First-principles data

[r²SCAN+rVV10] Y2GeSe4 [Fd-3m]: phonon free energy at 50 K = 23 meV atom⁻¹, phonon free energy at 100 K = 17 meV atom⁻¹, phonon free energy at 200 K = -7 meV atom⁻¹, phonon free energy at 298 K = -43 meV atom⁻¹, phonon free energy at 600 K = -198 meV atom⁻¹, phonon free energy at 1000 K = -463 meV atom⁻¹
[r²SCAN+rVV10] As2Te2S [P-1]: phonon free energy at 50 K = 25 meV atom⁻¹, phonon free energy at 100 K = 18 meV atom⁻¹, phonon free energy at 200 K = -9 meV atom⁻¹, phonon free energy at 298 K = -47 meV atom⁻¹, phonon free energy at 600 K = -207 meV atom⁻¹, phonon free energy at 1000 K = -477 meV atom⁻¹